Computed values

crystal, system, theory, remark, result
rutile TiO2 with 2 In for Ti and 2 interstitial H in 8 formula units, "lowest arrangement found, stress-free, space group Ima2", r2SCAN+rVV10, not checked against measurements, share of O in the valence band edge 0.98; share of Ti in the conduction band edge 0.79; share of In in the conduction band edge 0.13; share of O in the conduction band edge 0.08
"amorphous mixed oxide of indium, gallium and zinc in the atomic proportions 5:1:3", "O atom (bonded to 2 In, 1 Ga and 1 Zn; 3.76 Å from the defect) at interstitial H (charge -1; as H on metal; nearest metals In at 1.8 Å, Zn at 1.9 Å, In at 2.3 Å, Ga at 2.5 Å and Zn at 3.4 Å)", LAK on r2SCAN geometries, such values missed their lab check; a learned potential made the glass; usually not the lowest form at this charge, quadrupole coupling C_Q of ¹⁷O 1.53 MHz
"amorphous mixed oxide of indium, gallium and zinc in the atomic proportions 1:2:1", "Ga atom (bonded to 4 O at 1.83 to 1.89 Å) (the higher in coupling of 2 such), quenched sample no. 2, free of defects", r2SCAN with semicore states, such values missed their lab check; a learned potential made the glass, quadrupole coupling C_Q of ⁷¹Ga 20.8 MHz
otherwise H-covered diamond(111), "reaction CH3* → CH2* + H* (decomposition of an adsorbed fragment; the group's H moves to a surface C atom that is two bonds from its site) at two neighbouring top atoms (C-CH3 and bare C), simulation box cross-sectional area: 0.88 nm2", HSE06-D3(BJ)//r2SCAN+rVV10 with a ωB97M-V cluster correction, not checked against measurements, reaction energy -0.01 eV
a vacancy of Se beside a vacancy of Se in the same plane in free-standing monolayer GaSe, -, rev-vdW-DF2, not checked against measurements, formation energy when neutral (from solid Se) 4.78 eV; formation energy when neutral (Ga-rich) 2.66 eV; formation energy when neutral (Se-rich) 4.78 eV
the gas-phase dissociative electron attachment e⁻ + GeFBr3 → GeBr3⁻ + F, -, B2GP-PLYP-D3(BJ)//ωB97X-D3(BJ), not checked against measurements, thermochemical threshold energy at 0 K 1.13 eV
"CH3/Si(100) adsorption system, bare p(2×2) substrate with buckled dimers", molecularly adsorbed at 0.85 per nm², ωB97M-V//r2SCAN+rVV10, the same calculation in r2SCAN+rVV10 missed its lab check, adsorption energy (negative if bound) -3.20 eV
AlClF* dissociation to AlF* + Cl* on the NiAl(110) surface exposing both Al and Ni, -, harmonic transition-state theory on r2SCAN+rVV10//rev-vdW-DF2, the same calculation in rev-vdW-DF2 missed its lab check on barriers; the saddle has no imaginary mode on a rigid slab, "log10 of the forward rate constant in s⁻¹ (200 °C) 6.3; log10 of the forward rate constant in s⁻¹ (300 °C) 7.4; log10 of the forward rate constant in s⁻¹ (400 °C) 8.2; log10 of the backward rate constant in s⁻¹ (300 °C, per site at unit coverages) 11.8"
BH3 adsorbed on Mo(110) precovered with 7.1 F per nm², 1.12 nm² cell, optB88-vdW//rev-vdW-DF2, "the same calculation in rev-vdW-DF2 missed its lab check on clean surfaces; the layer rearranges into a higher form than its reference, and a lower one may exist", adsorption energy (negative if bound) -2.13 eV; change in adsorption energy from the clean surface (positive if weaker) 0.67 eV
gaseous IrCl(OH), name: chloro(hydroxo)iridium, PBE0-D3(BJ)//ωB97X-D3(BJ), "the doublet is spin-contaminated, so the true gap may differ much", electronic energy of the doublet relative to the quartet 0.28 eV
clean (111) surface of copper, "reaction [C4H9S]* + HfCl4 → Cl* + [C4H9S]HfCl3 at a full inhibitor layer of butanethiol (bound by BuSH → C4H9S* + ½ H2; 6.1 per nm²), less one molecule per cell,, 10 Pa gas pressure, 1.48 nm² cell", transition-state theory on rev-vdW-DF2//r2SCAN+rVV10, "not checked against measurements; from a constrained structure, not a true saddle; the products lie above the transition state; the top may be a constrained point on the way into the layer; with estimated vibrations", Arrhenius activation energy of the reaction from the adsorbed state (250 °C) 1.11 eV; log10 of the rate constant of the reaction from the adsorbed state in s⁻¹ (250 °C) 1.3; log10 of the reaction probability per collision (250 °C) -11.9
4H-SiC(0001) surface with each topmost Si atom capped by one OH, "etch step (*C)3Si(OH) + HBr(g) → (*C)3SiBr + H2O(g) (HBr replacing OH), simulation box with 0.98 nm² in-plane area", HSE06-D3(BJ)//r2SCAN+rVV10, not checked against measurements; on the hexagonally stacked one of this polytype's two terraces, "adsorption energy before reaction (negative if bound) -0.33 eV; reaction energy (from the separated reactants to the separated products) 0.32 eV; reaction energy (from the separated reactants to the adsorbed products, before desorption) -0.12 eV; desorption energy of the gaseous product 0.44 eV"